DFT results

Crystal	Symmetry	Functional	Computed Eg [eV]
Ag₂Hg₂Sc₂TeS₅	P1	DFT (PBEsol)	0.72